Computed values

Fe2CoNiGe8 (space group Immm) was studied in optB88-vdW (remark: doubtful: it includes the strain energy of another functional's geometry), where its mixing energy relative to FeCoGe4 and FeNiGe4 in the Cmmm structure equals -3.230 meV/atom.